| compound | space group | case | method | remark | result |
|---|---|---|---|---|---|
| barium bismuth oxide (Ba3Bi2O8) | No. 166 | holes | HSE06 with spin–orbit coupling | - | Seebeck coefficient α for a doping density of 1e+18/cm³ at 900 K 777 μV/K; Seebeck coefficient α for a doping density of 1e+19/cm³ at 900 K 579 μV/K; Seebeck coefficient α for a doping density of 1e+20/cm³ at 900 K 383 μV/K; Seebeck coefficient α for a doping density of 1e+21/cm³ at 900 K 202 μV/K |
| Sn4GeTe4Se | R3m | electrons | r2SCAN with spin–orbit coupling | The undoped crystal's own electrons and holes change the coefficient by 10 μV/K or more up to 10¹⁸ per cm³ at 300 K, up to 10¹⁹ at 600 K and up to 10²⁰ at 900 K, and the second set's often at heavier doping and lower temperature too. Those values hang on the gap, and on giving electrons and holes the same relaxation time. r2SCAN usually makes a gap too narrow. HSE06 gives these bands a gap of 0.17 eV | Seebeck coefficient α for a doping density of 1e+18/cm³ at 900 K -26 μV/K; Seebeck coefficient α for a doping density of 1e+21/cm³ at 900 K -132 μV/K |
| barium phosphide (BaP2) | No. 14 | holes | r2SCAN with spin–orbit coupling | The undoped crystal's own electrons and holes change the coefficient by 10 μV/K or more up to 10¹⁸ per cm³ at 600 K and up to 10¹⁹ at 900 K, and the second set's often at heavier doping and lower temperature too. Those values hang on the gap, and on giving electrons and holes the same relaxation time. r2SCAN usually makes a gap too narrow. HSE06 gives these bands a gap of 1.12 eV | Seebeck coefficient α for a doping density of 1e+18/cm³ at 900 K 8 μV/K |
| bismuth rhenium oxide (BiRe2O6) | No. 15 | holes | HSE06 with spin–orbit coupling | - | Seebeck coefficient α for a doping density of 1e+21/cm³ at 900 K -9 μV/K |
| potassium cadmium bromide (K4CdBr6) | No. 167 | n-type conduction | r2SCAN with spin–orbit coupling | - | Seebeck coefficient α for a doping density of 1e+21/cm³ at 900 K -21 μV/K |
| S3Sb4 | No. 166 | holes | HSE06 with spin–orbit coupling | - | Seebeck coefficient α for a doping density of 1e+21/cm³ at 900 K -8 μV/K |
| bismuth indium telluride (BiInTe) | No. 62 | holes | r2SCAN with spin–orbit coupling | The undoped crystal's own electrons and holes change the coefficient by 10 μV/K or more up to 10¹⁹ per cm³ at 600 K and up to 10²⁰ at 900 K, and the second set's often at heavier doping and lower temperature too. Those values, of which some even have their sign reversed, hang on the gap, and on giving electrons and holes the same relaxation time. r2SCAN usually makes a gap too narrow. HSE06 gives these bands a gap of 0.37 eV | Seebeck coefficient α for a doping density of 1e+19/cm³ at 900 K -6 μV/K |
| FH3KO4P | No. 14 | n-type conduction | HSE06 with spin–orbit coupling | - | Seebeck coefficient α for a doping density of 1e+20/cm³ at 900 K -171 μV/K |
| BaHfOS2 | No. 123 | holes | HSE06 with spin–orbit coupling | - | Seebeck coefficient α for a doping density of 1e+20/cm³ at 900 K 355 μV/K; Seebeck coefficient α for a doping density of 1e+21/cm³ at 900 K 194 μV/K |
| CdC7H2O6·3H2O | No. 1 | holes | HSE06 with spin–orbit coupling | - | Seebeck coefficient α for a doping density of 1e+18/cm³ at 900 K 812 μV/K; Seebeck coefficient α for a doping density of 1e+19/cm³ at 900 K 613 μV/K; Seebeck coefficient α for a doping density of 1e+20/cm³ at 900 K 415 μV/K; Seebeck coefficient α for a doping density of 1e+21/cm³ at 900 K 220 μV/K |
| 4H-tin diselenide | - | holes | r2SCAN with spin–orbit coupling | The undoped crystal's own electrons and holes change the coefficient by 10 μV/K or more up to 10¹⁸ per cm³ at 600 K and up to 10¹⁹ at 900 K, and the second set's often at heavier doping and lower temperature too. Those values, of which some even have their sign reversed, hang on the gap, and on giving electrons and holes the same relaxation time. r2SCAN usually makes a gap too narrow. HSE06 gives these bands a gap of 1.03 eV | Seebeck coefficient α for a doping density of 1e+19/cm³ at 900 K 176 μV/K |
| Bi6GeTe10 | R-3m | holes | r2SCAN with spin–orbit coupling | The undoped crystal's own electrons and holes change the coefficient by 10 μV/K or more up to 10¹⁹ per cm³ at 300 K, up to 10²⁰ at 600 K and up to 10²⁰ at 900 K, and the second set's often at heavier doping and lower temperature too. Those values, of which some even have their sign reversed, hang on the gap, and on giving electrons and holes the same relaxation time. r2SCAN usually makes a gap too narrow. HSE06 gives these bands a gap of 0.02 eV | Seebeck coefficient α for a doping density of 1e+19/cm³ at 900 K 0 μV/K |
| MgNiF6 | R-3 | holes | HSE06 with spin–orbit coupling | The holes are so heavy that they may hop rather than move in bands, which the calculation assumes | Seebeck coefficient α for a doping density of 1e+18/cm³ at 900 K 944 μV/K; Seebeck coefficient α for a doping density of 1e+19/cm³ at 900 K 746 μV/K; Seebeck coefficient α for a doping density of 1e+20/cm³ at 900 K 548 μV/K; Seebeck coefficient α for a doping density of 1e+21/cm³ at 900 K 349 μV/K |
| lutetium copper sulfide (LuCuS2) | No. 156 | holes | HSE06 with spin–orbit coupling | - | Seebeck coefficient α for a doping density of 1e+18/cm³ at 900 K 720 μV/K; Seebeck coefficient α for a doping density of 1e+19/cm³ at 900 K 522 μV/K; Seebeck coefficient α for a doping density of 1e+20/cm³ at 900 K 326 μV/K; Seebeck coefficient α for a doping density of 1e+21/cm³ at 900 K 145 μV/K |
| tetradymite-type Bi2SeTe2 | - | holes | HSE06 with spin–orbit coupling | - | Seebeck coefficient α for a doping density of 1e+18/cm³ at 900 K -14 μV/K |
| IrGa2 | Cmcm | holes | r2SCAN with spin–orbit coupling | The undoped crystal's own electrons and holes change the coefficient by 10 μV/K or more up to 10²¹ per cm³ at 300 K, up to 10²¹ at 600 K and up to 10²¹ at 900 K, and the second set's often at heavier doping and lower temperature too. Those values hang on the overlap, and on giving electrons and holes the same relaxation time. HSE06 gives these bands no gap | Seebeck coefficient α for a doping density of 1e+18/cm³ at 900 K 3 μV/K; Seebeck coefficient α for a doping density of 1e+19/cm³ at 900 K 3 μV/K; Seebeck coefficient α for a doping density of 1e+20/cm³ at 900 K 3 μV/K |
| tantalum platinum sulfide (TaPtS5) | No. 63 | n-type conduction | r2SCAN with spin–orbit coupling | The undoped crystal's own electrons and holes change the coefficient by 10 μV/K or more up to 10²⁰ per cm³ at 300 K, up to 10²⁰ at 600 K and up to 10²¹ at 900 K, and the second set's often at heavier doping and lower temperature too. Those values, of which some even have their sign reversed, hang on the overlap, and on giving electrons and holes the same relaxation time. r2SCAN can close a real gap. HSE06 gives these bands no gap | Seebeck coefficient α for a doping density of 1e+18/cm³ at 900 K 5 μV/K; Seebeck coefficient α for a doping density of 1e+19/cm³ at 900 K 5 μV/K; Seebeck coefficient α for a doping density of 1e+20/cm³ at 900 K 4 μV/K; Seebeck coefficient α for a doping density of 1e+21/cm³ at 900 K -4 μV/K |
| ordered MgTe0.8Se0.2 | No. 156 | holes | HSE06 with spin–orbit coupling | - | Seebeck coefficient α for a doping density of 1e+18/cm³ at 900 K 600 μV/K; Seebeck coefficient α for a doping density of 1e+19/cm³ at 900 K 405 μV/K; Seebeck coefficient α for a doping density of 1e+20/cm³ at 900 K 238 μV/K; Seebeck coefficient α for a doping density of 1e+21/cm³ at 900 K 118 μV/K |
| KB3H8 (potassium octahydrotriborate) | No. 11 | holes | HSE06 with spin–orbit coupling | - | Seebeck coefficient α for a doping density of 1e+18/cm³ at 900 K 855 μV/K; Seebeck coefficient α for a doping density of 1e+19/cm³ at 900 K 657 μV/K; Seebeck coefficient α for a doping density of 1e+20/cm³ at 900 K 458 μV/K; Seebeck coefficient α for a doping density of 1e+21/cm³ at 900 K 260 μV/K |
| PdCu3N (copper palladium nitride) | No. 221 | holes | HSE06 with spin–orbit coupling | - | Seebeck coefficient α for a doping density of 1e+18/cm³ at 900 K -18 μV/K; Seebeck coefficient α for a doping density of 1e+19/cm³ at 900 K -15 μV/K; Seebeck coefficient α for a doping density of 1e+20/cm³ at 900 K 10 μV/K; Seebeck coefficient α for a doping density of 1e+21/cm³ at 900 K 49 μV/K |
| CaSb2Te4 | R-3m | holes | HSE06 with spin–orbit coupling | - | Seebeck coefficient α for a doping density of 1e+18/cm³ at 900 K 63 μV/K |
| MgS | P63mc | holes | r2SCAN with spin–orbit coupling | - | Seebeck coefficient α for a doping density of 1e+18/cm³ at 900 K 841 μV/K; Seebeck coefficient α for a doping density of 1e+19/cm³ at 900 K 642 μV/K; Seebeck coefficient α for a doping density of 1e+20/cm³ at 900 K 445 μV/K; Seebeck coefficient α for a doping density of 1e+21/cm³ at 900 K 255 μV/K |
| tungsten nickel phosphide (WNiP2) | No. 194 | n-type conduction | HSE06 with spin–orbit coupling | - | Seebeck coefficient α for a doping density of 1e+18/cm³ at 900 K -8 μV/K; Seebeck coefficient α for a doping density of 1e+19/cm³ at 900 K -8 μV/K; Seebeck coefficient α for a doping density of 1e+20/cm³ at 900 K -8 μV/K |
| intermetallic Li8Pb3 | No. 166 | n-type conduction | HSE06 with spin–orbit coupling | - | Seebeck coefficient α for a doping density of 1e+20/cm³ at 900 K 5 μV/K |